Computed values

α-cristobalite SiO₂(101) slab bearing 4.9 single silanols (≡Si-OH) per square nanometer of surface, band of the bend of OH bonded to Ta (one mode per cell) at the reacting site after the step Ta-O-H* + HfCl4 → Ta-O-HfCl3* + HCl (earlier: TaCl5 binds at O-H and loses Cl as HCl, then H2O replaces the grafted group's Cl with OH, releasing HCl (four times)), 1.6 nm² per periodic cell
functional: GGA-PBEsol
remark: not checked against measurements; the product may have lower forms
out-of-plane IR intensity per cell: 20 km/mol